Simulation summary

1. Sn3Ge12Pb (space group P3m1), +0.5% uniaxial strain along [11-20]: DFT-PBEsol energy difference ΔE with respect to the unstrained lattice 0.118 meV atom⁻¹, uniaxial stress σ (positive in tension) 0.370 GPa
2. Ba2NiPtRu2Ge4 (space group P-4m2), +0.75% biaxial strain in the (001) plane: DFT-r2SCAN a 4.162 Å, unit cell dimension c 12.34 Å, density 7.933 g/cm3, mean nearest-neighbor separation 2.634 Å, shortest center-to-vertex distance in the Pt coordination polyhedron 2.457 Å, maximum distance from Pt to its first-shell neighbors 2.457 Å
3. BaCa$_2$NP (space group P4/mmm), at 6 GPa: DFT (LDA) volume 21.3 Å³/atom
4. Bi$_2$CaSn$_2$ (space group R$\bar{3}$m): r2SCAN+SOC (remark: doubtful: it includes the strain energy of another functional's geometry) E$_f$ -0.30 eV/atom